First-principles data

Within r²SCAN, Co6ZnGa5 (space group P-3m1) is found to have a V/N of 11.7 Å³ per atom.